Si (Fd-3m) with Sb on 1.85% of the Si sites (9.2×10²⁰ cm⁻³), periodic array of neutral dopants, at the undoped r2SCAN lattice, site symmetry -43m; r2SCAN (remark: not checked against measurements); mean nearest-neighbor distance of Sb: 2.551 Å; displacement of Sb from the lattice site: 0.00 Å; mean nearest-neighbor distance of the replaced atom in the undoped host: 2.357 Å